Computed values

Formula  System  Functional  Remark  C_Q (e²qQ/h) of ⁷¹Ga [MHz]
amorphous-phase Ga2O3  Ga atom (bonded to 5 O at 1.82 to 1.99 Å), defect-free, quenched sample 5  HSE06 on r²SCAN geometries  such values missed their lab check; a learned potential made the glass  7.0